{"compound": "reaction Ir(C2H4)2(Cp)* + H* → Ir(C2H4)2* + CpH* on Ir(100)", "method": "harmonic transition-state theory on RPBE//rev-vdW-DF2", "remark": "a bond is so stretched that an adsorbate may be little more than its pieces; only an estimate, as no saddle converged", "log10 of the reverse rate constant in s⁻¹ at 300 °C, per site at unit coverages": -14.0}